First-principles data

Formula & Space group & Method & Result \\
\hline
monoclinic Ba3CeV2O9 & C2, No. 5 & r2SCAN+U & b-axis electron effective mass 3.9 m_e \\
C20H20Cu5N6O14 & P-1 & r2SCAN+rVV10 & N 2p orbital occupancy per atom 3.3; barycentre of the filled part of the N 2p band referenced to the valence band edge Ev -5.59 eV; H 1s orbital occupancy per atom 0.6; barycentre of the filled part of the H 1s band referenced to the valence band edge Ev -6.64 eV \\
monoclinic Ba2CuMo2F14 & C2/c, No. 15 & r2SCAN+U shifted to the HSE06 gap & refractive index n (λ → ∞) 1.61; electronic contribution to the dielectric constant 2.59; real refractive index (589 nm) 1.64; static electronic birefringence 0.018; double refraction for 589 nm light 0.027; direct absorption edge (α = 1 μm⁻¹) 2.70 eV \\
Ca4Mn2Al2O11 & Fmmm & r2SCAN+U & minimum Al–O interatomic distance 1.75 Å; minimum Mn–O interatomic distance 1.77 Å; minimum Ca–O interatomic distance 2.25 Å \\